Simulation summary

With HSE, we obtain for an interstitial C atom complexed with Sb on a lattice site (Cᵢ–Sb_Si) in silicon-I (charge 0, spin 1/2, about Cs symmetry, nucleus: Si with 1 C at 1.77 Å and 2 Si at 2.29 Å, with the most spin) an integrated spin magnetization in the atom's Voronoi volume of 0.384 electrons, a s-projected spin magnetization within the atom's PAW sphere of 0.016 electrons, a l = 1 component of the spin population in the atom's PAW sphere of 0.127 electrons and a Nd↑ − Nd↓ in the atom's PAW sphere of 0.002 electrons.

With PBEsol on HSE06 geometries, we obtain for an interstitial N atom (Nᵢ) in 4H-silicon carbide (4H polytype, charge 0, spin 1/2, about Cs symmetry, nucleus: Si with 1 N at 1.71 Å and 3 C at 1.84 to 1.91 Å, 2.52 Å from the atom with the most spin, mean of 2 alike) an integrated spin magnetization in the atom's Voronoi volume of 0.025 electrons.